Q: What does PBEsol give for orthorhombic AgCuNiSn(100) (Ama2) (8.7 Å thick)?
A: The density of states N(E) averaged over approximately E$_{F}$ ± 0.2 eV is 0.469 states/eV per atom.

Task: estimate the PBEsol result for orthorhombic LaFeSi$_{2}$ (Cmcm).
Answer: density of states N(E) averaged over approximately E$_{F}$ ± 0.2 eV 0.580 states/eV per atom

Task: estimate the N12 result for cubic YRhSb(110) (F$\bar{4}$3m) (4.6 Å thick).
Answer: density of states N(E) averaged over approximately E$_{F}$ ± 0.2 eV 0.839 states/eV per atom

Task: estimate the r2SCAN+D3(BJ) result for tetragonal Cu$_{8}$P(100) (I4/mmm) (7.6 Å thick).
Answer: density of states N(E) averaged over approximately E$_{F}$ ± 0.2 eV 0.221 states/eV per atom

Task: estimate the LDA result for tetragonal Ti$_{2}$NbZn$_{3}$(110) (P4/mmm) (4.0 Å thick).
Answer: density of states N(E) averaged over approximately E$_{F}$ ± 0.2 eV 1.754 states/eV per atom

Task: estimate the vdW-DF2 result for orthorhombic Zr$_{3}$SnN (Cmcm).
Answer: density of states N(E) averaged over approximately E$_{F}$ ± 0.2 eV 0.460 states/eV per atom

Q: What does PBEsol give for rhombohedral Sc$_{4}$Ir$_{2}$Si(10$\bar{1}$1) (R$\bar{3}$m) (15.4 Å thick)?
A: The density of states N(E) averaged over approximately E$_{F}$ ± 0.2 eV is 0.641 states/eV per atom.

Q: What does r2SCAN+D4 give for hexagonal tricopper silicide (Cu$_{3}$Si) (P6$_{3}$/mmc)?
A: The density of states N(E) averaged over approximately E$_{F}$ ± 0.2 eV is 0.253 states/eV per atom.

Q: What does sX-LDA give for orthorhombic Sr$_{2}$Zn$_{3}$(110) (Cmce) (9.9 Å thick)?
A: The density of states N(E) averaged over approximately E$_{F}$ ± 0.2 eV is 0.628 states/eV per atom.

Task: estimate the vdW-DF3-opt1 result for a sheet of TaNiTe2 (Pmna) (2 layers).
Answer: density of states N(E) averaged over approximately E$_{F}$ ± 0.2 eV 0.494 states/eV per atom

Q: What does HSE06+D3(BJ) give for monoclinic TiAsS$_{4}$ (P2/m)?
A: The density of states N(E) averaged over approximately E$_{F}$ ± 0.2 eV is 0.223 states/eV per atom.

Task: estimate the PBEsol result for orthorhombic Au$_{3}$Sn$_{2}$(100) (Fdd2) (8.6 Å thick).
Answer: density of states N(E) averaged over approximately E$_{F}$ ± 0.2 eV 0.350 states/eV per atom

Task: estimate the rev-vdW-DF2 result for hexagonal NbMoRuC(11$\bar{2}$0) (P$\bar{6}$m2) (7.5 Å thick).
Answer: density of states N(E) averaged over approximately E$_{F}$ ± 0.2 eV 0.736 states/eV per atom

Task: estimate the PBEsol result for a (001) film of BaMg2Au (about 13 Å thick (on the ordered crystal's own axes), with Li for the outermost Mg).
Answer: density of states N(E) averaged over approximately E$_{F}$ ± 0.2 eV 0.656 states/eV per atom

Task: estimate the HSE06 result for the (001) surface of Fe5C2 (C2/c) (7.3 Å film).
Answer: density of states N(E) averaged over approximately E$_{F}$ ± 0.2 eV 0.199 states/eV per atom, spin polarisation near the Fermi level -60.97 % and largest local spin magnetic moment μ$_{spin}$ 3.005 Bohr magnetons

Task: estimate the r2SCAN result for the (110) surface of VRhSb (F-43m) (6.4 Å film).
Answer: density of states N(E) averaged over approximately E$_{F}$ ± 0.2 eV 0.510 states/eV per atom, spin polarisation near the Fermi level 24.54 % and largest local spin magnetic moment μ$_{spin}$ 1.903 Bohr magnetons

Task: estimate the LDA result for monoclinic V$_{2}$CuGa(010) (P2$_{1}$/m) (7.8 Å thick).
Answer: density of states N(E) averaged over approximately E$_{F}$ ± 0.2 eV 0.798 states/eV per atom

Q: What does BEEF-vdW give for trigonal NiAuIn$_{2}$ (P$\bar{3}$m1)?
A: The density of states N(E) averaged over approximately E$_{F}$ ± 0.2 eV is 0.421 states/eV per atom and the average v$_{F}$ is 8.660 10⁵ m/s.

Task: estimate the HSE06 result for rhombohedral Ti$_{2}$SnN(11$\bar{2}$0) (R3m) (9.2 Å thick).
Answer: density of states N(E) averaged over approximately E$_{F}$ ± 0.2 eV 0.358 states/eV per atom

Q: What does r2SCAN give for the (101) surface of BaMn2Ge2 (I4/mmm) (3.8 Å film)?
A: The density of states N(E) averaged over approximately E$_{F}$ ± 0.2 eV is 0.425 states/eV per atom, the spin polarisation near the Fermi level is -14.29 % and the largest local spin magnetic moment μ$_{spin}$ is 3.877 Bohr magnetons.

Q: What does HSE06 give for tetragonal MgCoB(100) (P4/nmm) (10.5 Å thick)?
A: The density of states N(E) averaged over approximately E$_{F}$ ± 0.2 eV is 0.166 states/eV per atom.

Task: estimate the OFR2 result for trigonal V$_{2}$Ru (P$\bar{3}$m1).
Answer: density of states N(E) averaged over approximately E$_{F}$ ± 0.2 eV 0.554 states/eV per atom

Q: What does optB88-vdW give for tetragonal Cr$_{2}$Co(101) (I4/mmm) (9.4 Å thick)?
A: The density of states N(E) averaged over approximately E$_{F}$ ± 0.2 eV is 1.268 states/eV per atom.

Q: What does BLYP give for tetragonal Hf$_{5}$In$_{3}$ (P4/mmm)?
A: The density of states N(E) averaged over approximately E$_{F}$ ± 0.2 eV is 0.922 states/eV per atom.

Q: What does HISS give for HfAuZn4 (P6/mmm)?
A: The density of states N(E) averaged over approximately E$_{F}$ ± 0.2 eV is 0.286 states/eV per atom.

Task: estimate the r2SCAN result for tetragonal SrZn$_{2}$GeSi(100) (I4mm) (6.5 Å thick) (remark: doubtful).
Answer: density of states N(E) averaged over approximately E$_{F}$ ± 0.2 eV 0.415 states/eV per atom

Task: estimate the r2SCAN result for hexagonal Sc$_{6}$MnAs$_{2}$(10$\bar{1}$0) (P$\bar{6}$2m) (12.5 Å thick).
Answer: density of states N(E) averaged over approximately E$_{F}$ ± 0.2 eV 0.797 states/eV per atom

Q: What does HSE06 give for hexagonal Mg$_{2}$Pd$_{3}$Sn$_{3}$(10$\bar{1}$1) (P6$_{3}$/mcm) (10.9 Å thick)?
A: The density of states N(E) averaged over approximately E$_{F}$ ± 0.2 eV is 0.325 states/eV per atom.

Task: estimate the r2SCAN result for a (101) surface slab of Ag$_{2}$In (thickness ≈ 8 Å, indexed as {610} in the underlying cubic cell, Au substituted for the outermost In).
Answer: density of states N(E) averaged over approximately E$_{F}$ ± 0.2 eV 0.311 states/eV per atom

Task: estimate the r2SCAN result for cubic SrPdSi(001) (P2$_{1}$3) (6.5 Å thick).
Answer: density of states N(E) averaged over approximately E$_{F}$ ± 0.2 eV 0.469 states/eV per atom

Task: estimate the r2SCAN result for tetragonal IrRh$_{2}$Pt(110) (P4/mmm) (7.6 Å thick).
Answer: density of states N(E) averaged over approximately E$_{F}$ ± 0.2 eV 1.449 states/eV per atom

Q: What does r2SCAN+rVV10 give for the (010) surface of LaNi2Zn5 (Immm) (7.2 Å film)?
A: The density of states N(E) averaged over approximately E$_{F}$ ± 0.2 eV is 0.518 states/eV per atom.